Task: estimate the r2SCAN meta-GGA result for O vacancy decorated with 2 F atoms near the amorphous HfO<sub>2</sub>/amorphous InGaZn<sub>4</sub>O<sub>7</sub> interface (d<sub>int</sub> = 0.6 Å (in a-InGaZn<sub>4</sub>O<sub>7</sub>, from interface #1)) (remark: one site in one model; a nearby site is lower; a lower state of another sort isn't counted; includes a wider rearrangement of the stack; a lower structure may be missing; not checked against measurements).
Answer: E<sub>b</sub> (positive = bound) vs. 2 isolated interstitial F atoms 6.1 Å into a-InGaZn<sub>4</sub>O<sub>7</sub>, E<sub>F</sub> at the VBM of a-InGaZn<sub>4</sub>O<sub>7</sub> 2.31 eV, binding energy of 2 F atoms relative to separate interstitials 6.1 Å into amorphous InGaZn<sub>4</sub>O<sub>7</sub> (positive if bound), Fermi level in the middle of the amorphous InGaZn<sub>4</sub>O<sub>7</sub> band gap 2.31 eV and binding energy relative to 2 separated F interstitials 6.1 Å deep in amorphous InGaZn<sub>4</sub>O<sub>7</sub> (positive for binding), with the Fermi level at the a-InGaZn<sub>4</sub>O<sub>7</sub> CBM 2.31 eV